Within DFT-r2SCAN, tetragonal V-Ni-Al compound VNi<sub>6</sub>Al (space group P4/mmm) is found to have an energy of formation of -0.3 eV per atom.

Within r2SCAN+rVV10, monoclinic ruthenium oxide (RuO<sub>4</sub>) (space group C2/c) (no spin) is found to have a calculated least direct gap of 2.70 eV.

Within HSE06, with r2SCAN's spin-orbit correction, orthorhombic Ba<sub>4</sub>BiSbTe (space group I2<sub>1</sub>2<sub>1</sub>2<sub>1</sub>) (light: sun, lifetime: 1, gap: HSE06, bands: semilocal) is found to have a calculated band gap in the cell of 1.15 eV.

Within r2SCAN+rVV10, Co3AsP (space group Pnma) is found to have a volume of 13 Å³ per atom.

Within DFT-r2SCAN, the (11-22) face of hexagonal U-Ir-Zn compound U<sub>2</sub>Ir<sub>3</sub>Zn (space group P6<sub>3</sub>/mmc) is found to have a work function of 3.7 eV.

Within r2SCAN+rVV10, triclinic YMg<sub>2</sub>O<sub>2</sub>(PO<sub>4</sub>) (space group P-1) is found to have a calculated least direct gap of 5.04 eV.

TiV3Co2AlB12 (space group Imm2) (compare: mixture) was studied in LDA against the same mixture relaxed again, where its energy in LDA above the mixture of its competing phases equals 20 meV per atom.

Within r2SCAN+U, rhombohedral zinc tin vanadium oxide (ZnSn<sub>2</sub>VO<sub>6</sub>) (space group R3) (remark: the magnetic order is undecided) is found to have a net moment of 0.0 μB per atom.

Within DFT-r2SCAN, the (1 1 4) face of chalcopyrite ZnGeSb<sub>2</sub> is found to have a surface energy of 0.6 J/m².

trigonal LaGaTeO<sub>6</sub> (space group P-31c) was studied in DFT-r2SCAN, where its density equals 5.96 g/cm³ and its cohesive energy equals 5.14 eV/atom.

triclinic thallium ruthenium oxide (TlRuO<sub>4</sub>) (space group P-1) was studied in DFT-r2SCAN, where its density equals 8.32 g/cm³, its energy above competing phases equals 11 meV/atom, its cohesive energy equals 4.24 eV/atom and its states at Fermi level equals 0.05 per eV per atom.

Within DFT-r2SCAN, Ni2Cu (space group P-3m1) is found to have a density of 9.29 g/cm³, an energy above competing phases of 37 meV/atom, a cohesive energy of 4.36 eV/atom and a states at Fermi level of 1.13 per eV per atom.

Within DFT-r2SCAN, monoclinic calcium iron nitride (Ca<sub>2</sub>FeN<sub>3</sub>) (space group C2/c) is found to have an energy of formation of -0.7 eV per atom.

rhombohedral Ba<sub>2</sub>TeSe (space group R-3m) (light: 405, lifetime: 1, gap: HSE06, bands: semilocal) was studied in a photovoltaic cell's simulation (drift-diffusion, with HSE06's gap and AMSET on r2SCAN's bands), where its cell efficiency under the laser at 405 nm equals 48.9 %, its open-circuit voltage under the laser at 405 nm equals 1.72 V, its short-circuit current per watt under the laser at 405 nm equals 325 mA/W and its fill factor under the laser at 405 nm equals 87 %.

The (1 1 0) face of cubic Mn<sub>3</sub>Ni<sub>24</sub>Ge<sub>4</sub>Sb (space group Pm-3m) was studied in DFT-r2SCAN, where its surface energy equals 2.0 J/m².

Within r2SCAN+rVV10, rhombohedral Na<sub>6</sub>Cd<sub>2</sub>O<sub>2</sub>(O<sub>2</sub>)<sub>3</sub> (space group R3m) is found to have an energy of formation of -1.2 eV per atom.

In the lab, AlSb (F-43m) shows a band gap of 1.6 eV (300 K). cubic aluminum antimonide (AlSb) (space group F-43m) was studied in DFT-HSE06, where its calculated band gap equals 1.8 eV.

Within DFT-r2SCAN, tetragonal Ba<sub>2</sub>CrMn<sub>2</sub>P<sub>2</sub>O<sub>2</sub> (space group I4/mmm) is found to have a calculated band gap of 0.8 eV.

Within DFT-r2SCAN, monoclinic CaNF (space group C2) is found to have a net moment of 0.0 μB per atom.

orthorhombic francium bismuth hydride (Fr<sub>5</sub>BiH<sub>2</sub>) (space group Ibam) was studied in r2SCAN+rVV10, where its density equals 6.26 g/cm³ and its energy above competing phases equals 16 meV/atom.

Within DFT-r2SCAN, orthorhombic cadmium beryllium oxide (Cd<sub>2</sub>BeO<sub>3</sub>) (space group Pca2<sub>1</sub>) is found to have an energy of formation of -1.8 eV per atom.

monoclinic Cu<sub>5</sub>Si<sub>2</sub>S (space group C2/m) was studied in DFT-r2SCAN, where its density equals 6.15 g/cm³, its energy above competing phases equals 68 meV/atom, its cohesive energy equals 4.11 eV/atom and its states at Fermi level equals 0.23 per eV per atom.

rhombohedral gold indium gallium oxide (AuIn<sub>2</sub>GaO<sub>5</sub>) (space group R3m) was studied in DFT-r2SCAN, where its net moment equals 0.0 μB per atom.

Experiment gives La2O3 (P-3m1) a band gap of 6.0 eV (indirect, approximate). Within DFT-HSE06, rhombohedral lanthanum oxide (La<sub>2</sub>O<sub>3</sub>) (space group R-3c) is found to have a calculated band gap of 5.2 eV.

Within DFT-PBEsol, hexagonal iron nickel silicide (Fe<sub>3</sub>Ni<sub>2</sub>Si<sub>3</sub>) (space group P6<sub>3</sub>/mcm) is found to have a largest atomic moment of 1.71 μB, a magnetisation of 0.00 T, a size of the spin polarisation at Fermi level of 0.00 % and a lead of parallel spins over the best other order of -22 meV per magnetic atom.

Within DFT-r2SCAN, LiSrP (space group P-6m2) is found to have a bulk modulus of 45 GPa.

Ti5O8 (space group P1) was studied in r2SCAN+U, where its volume equals 11 Å³ per atom.

Within DFT-r2SCAN, hexagonal terbium chromium telluride (Tb<sub>6</sub>CrTe<sub>2</sub>) (space group P-62m) is found to have a bulk modulus of 57 GPa.

Within DFT-r2SCAN, tetragonal Nb-Fe compound Nb<sub>2</sub>Fe (space group I4/mmm) is found to have an energy of formation of 0.1 eV per atom.

The (1 -1 0) face of triclinic CdBr<sub>2</sub>Cl<sub>3</sub> (space group P-1) was studied in r2SCAN+rVV10, where its surface energy equals 0.2 J/m².

orthorhombic strontium lead selenide (Sr<sub>3</sub>PbSe<sub>4</sub>) (space group Cmcm) was studied in r2SCAN+rVV10, where its density equals 5.45 g/cm³, its energy above competing phases equals 34 meV/atom and its cohesive energy equals 4.39 eV/atom.

trigonal potassium thulium silver oxide (KTmAgO<sub>2</sub>) (space group P3) was studied in DFT-r2SCAN, where its density equals 7.12 g/cm³, its energy above competing phases equals 64 meV/atom and its states at Fermi level equals 0.06 per eV per atom.